Calculated properties

EtCp ligand dissociation, Al(N(CH3)2)2(EtCp)* → Al(N(CH3)2)2* + (EtCp)*, on the Al-terminated Ni2Al3(10-11) surface
functional: harmonic transition-state theory on RPBE//rev-vdW-DF2
remark: an adsorbate's ring lies on the surface, and has nearly left its metal
log10 of the forward rate constant in s⁻¹ at 200 °C: 7.7
log10 of the forward rate constant in s⁻¹ at 300 °C: 8.7
log10 of the forward rate constant in s⁻¹ at 400 °C: 9.4

N2O(ad) → NO(ad) + N(ad) on Cp/Ir(111) (Cp precoverage 1.9 × 10¹⁴ cm⁻²), 1.61 nm² cell
functional: harmonic transition-state theory on optB88-vdW//rev-vdW-DF2
remark: the same calculation in rev-vdW-DF2 missed its lab check on clean surfaces' barriers; the layer rearranges into a lower form than its reference; the layer has a lower arrangement that the search missed; the barrier may be too high, as the path starts above the reactants' lowest state; counts from the reactant's rearranged layer; the top may be too high, as its layer is in a higher form than the reactant's
log10 of the forward rate constant in s⁻¹ at 200 °C: 5.6
log10 of the forward rate constant in s⁻¹ at 300 °C: 7.0
log10 of the forward rate constant in s⁻¹ at 400 °C: 7.9

decomposition of Al(C2H5)2(Cp)* into Al(C2H5)2* and (Cp)* on Al/Co-terminated CoAl(110)
functional: harmonic transition-state theory on optB88-vdW//rev-vdW-DF2
remark: the same calculation in rev-vdW-DF2 missed its lab check on barriers; an adsorbate's ring lies on the surface, and has nearly left its metal; the program warned about an electronic state; no saddle was found on the path
log10 of the forward rate constant in s⁻¹ at 200 °C: 10.6
log10 of the forward rate constant in s⁻¹ at 300 °C: 11.4
log10 of the forward rate constant in s⁻¹ at 400 °C: 12.0

the reaction CHCHCHCC* → C2H2* + CHCC* on Hf/N-terminated HfN(100)
functional: harmonic transition-state theory on RPBE//rev-vdW-DF2
log10 of the forward rate constant in s⁻¹ at 200 °C: -0.7
log10 of the forward rate constant in s⁻¹ at 300 °C: 1.6
log10 of the forward rate constant in s⁻¹ at 400 °C: 3.3
base-10 logarithm of the per-site reverse rate constant in s⁻¹ at 300 °C and unit coverages: 7.8